triclinic Li2Sr6Cr2ON8 (P-1); r²SCAN shifted to the HSE06 gap; long-wavelength limit of the optical refractive index n∞ 2.35; electronic contribution to the dielectric constant 5.52; refractive index at 589 nm 2.53; birefringence in the long-wavelength limit 0.045; Δn at 589 nm 0.068; Abbe value 8.0
Li3FeCuH6 (R-3m); r²SCAN shifted to the HSE06 gap; long-wavelength limit of the optical refractive index n∞ 2.07; electronic contribution to the dielectric constant 4.28; refractive index at 589 nm 2.17; birefringence in the long-wavelength limit 0.231; Δn at 589 nm 0.285; Abbe value 14